{"formula": "surface reaction Hf(NH2)Br2_ads → HfBr2_ads + NH2_ads at the Hf/N-terminated (100) surface of HfN", "xc": "harmonic transition-state theory on rev-vdW-DF2", "remark": "this method missed its lab check on barriers", "log10 of the rate constant of the forward reaction in s⁻¹ at 200 °C": 2.4, "log10 of the rate constant of the forward reaction in s⁻¹ at 300 °C": 4.3, "log10 of the rate constant of the forward reaction in s⁻¹ at 400 °C": 5.6, "log10 of the reverse reaction rate per site in s⁻¹ at unit coverages and 300 °C": 9.1}
{"formula": "CH2N(ads) → HCN(ads) + H(ads) on Al/Cu-terminated η2-CuAl(001) in the b < c < a axis setting", "xc": "harmonic transition-state theory on r2SCAN+rVV10//rev-vdW-DF2", "remark": "the same calculation in rev-vdW-DF2 missed its lab check on barriers", "log10 of the rate constant of the forward reaction in s⁻¹ at 200 °C": -0.4, "log10 of the rate constant of the forward reaction in s⁻¹ at 300 °C": 2.0, "log10 of the rate constant of the forward reaction in s⁻¹ at 400 °C": 3.6, "log10 of the reverse reaction rate per site in s⁻¹ at unit coverages and 300 °C": 7.0}
{"formula": "dissociation of adsorbed CH3OH to adsorbed CH3O and H on Rh(211) with 1.7 preadsorbed acetylacetonate ligands per nm²", "case": "1.78 nm² cell, acac: acetylacetonate", "xc": "harmonic transition-state theory on optB88-vdW//rev-vdW-DF2", "remark": "the same calculation in rev-vdW-DF2 missed its lab check on clean surfaces' barriers; the barrier may be too high, as the path starts above the reactants' lowest state", "log10 of the rate constant of the forward reaction in s⁻¹ at 200 °C": 6.1, "log10 of the rate constant of the forward reaction in s⁻¹ at 300 °C": 7.4, "log10 of the rate constant of the forward reaction in s⁻¹ at 400 °C": 8.3, "log10 of the reverse reaction rate per site in s⁻¹ at unit coverages and 300 °C": 3.8}
{"formula": "the reaction Ir(MeCp)(chd)* + O* → Ir(chd)* + cyclo[C(CH3)(O)CHCHCHCH]* on Ir(111) precovered with 7.4 O per nm²", "case": "1.61 nm² cell, chd: 1,3-cyclohexadiene", "xc": "harmonic transition-state theory on RPBE//rev-vdW-DF2", "remark": "an adsorbed state may be short-lived; the path may rise further; only an estimate, as no saddle converged; may be too fast, as any rise to the separated fragments isn't counted", "common logarithm of the rate constant of the forward reaction in s⁻¹ per site, at 200 °C and unit coverages": -6.5, "common logarithm of the rate constant of the forward reaction in s⁻¹ per site, at 300 °C and unit coverages": -2.9, "common logarithm of the rate constant of the forward reaction in s⁻¹ per site, at 400 °C and unit coverages": -0.4}
{"formula": "CH3OH* dissociation into CH3* and OH* on Br-precovered Mo(321) (6.3 Br/nm²)", "case": "1.11 nm² cell", "xc": "harmonic transition-state theory on RPBE//rev-vdW-DF2", "remark": "a structure isn't fully relaxed; the layer rearranges into a higher form than its reference, and a lower one may exist; a lower path, on which other bonds change too, may exist", "log10 of the rate constant of the forward reaction in s⁻¹ at 200 °C": 6.7, "log10 of the rate constant of the forward reaction in s⁻¹ at 300 °C": 8.2, "log10 of the rate constant of the forward reaction in s⁻¹ at 400 °C": 9.3, "log10 of the reverse reaction rate per site in s⁻¹ at unit coverages and 300 °C": -3.4}
{"formula": "CH3CH(CH3)OH* → CH3CH(CH3)O* + H* on Ru(0001) already carrying 9.8 × 10¹⁴ CO/cm²", "case": "1.02 nm² cell", "xc": "harmonic transition-state theory on r2SCAN+rVV10//rev-vdW-DF2", "remark": "the same calculation in rev-vdW-DF2 missed its lab check on clean surfaces' barriers; the barrier may be too high, as the path starts above the reactants' lowest state; may be too fast, as any rise to the separated fragments isn't counted", "log10 of the rate constant of the forward reaction in s⁻¹ at 200 °C": 3.6, "log10 of the rate constant of the forward reaction in s⁻¹ at 300 °C": 5.2, "log10 of the rate constant of the forward reaction in s⁻¹ at 400 °C": 6.3}
{"formula": "surface reaction ScBr2* + H* → ScBr* + HBr* on ScSi(010) (setting c < a < b) with a mixed Sc/Si surface termination", "xc": "harmonic transition-state theory on optB88-vdW//rev-vdW-DF2", "remark": "the same calculation in rev-vdW-DF2 missed its lab check on barriers; no saddle, and the path may rise further", "common logarithm of the rate constant of the forward reaction in s⁻¹ per site, at 200 °C and unit coverages": -22.7, "common logarithm of the rate constant of the forward reaction in s⁻¹ per site, at 300 °C and unit coverages": -16.2, "common logarithm of the rate constant of the forward reaction in s⁻¹ per site, at 400 °C and unit coverages": -11.7}
{"formula": "the reaction Cu(P(CH3)3)(Cp)* → Cu(cyclo[CCHCHCHCH])(P(CH3)3)* + H* on Al-terminated θ-CuAl2(001) precovered with 21.9 Cu per nm²", "case": "1.83 nm² cell", "xc": "harmonic transition-state theory on r2SCAN+rVV10//rev-vdW-DF2", "remark": "the same calculation in rev-vdW-DF2 missed its lab check on clean surfaces' barriers; an adsorbate's ring lies on the surface, and has nearly left its metal; it may split as it lands; the layer has a lower arrangement that the search missed; the surface itself rearranges; the layer is metastable; may be too fast, as any rise to the separated fragments isn't counted", "log10 of the rate constant of the forward reaction in s⁻¹ at 200 °C": 1.3, "log10 of the rate constant of the forward reaction in s⁻¹ at 300 °C": 3.3, "log10 of the rate constant of the forward reaction in s⁻¹ at 400 °C": 4.7}